DFT results

AlN (aluminum nitride), defect pair of S at the N position and Hf at the Al position, charge 0, spin 1, about C3v symmetry, nucleus: S with 3 Al at 2.19 Å and 1 Hf at 2.40 Å, part of the defect, 2.4 Å from the atom with the most spin
functional: HSE06 hybrid DFT
remark: the isotropic part lacks core polarization
principal ³³S hyperfine value (smallest in size): -13.2 MHz
principal ³³S hyperfine value (middle in size): -13.2 MHz
principal ³³S hyperfine value (largest in size): -15.0 MHz